Computed values

DFT (r2SCAN) run on monoclinic FeMn5 [Cm, no. 8], -1.6% isotropic strain within the (100) plane finished: volume = 10.1 Å³/atom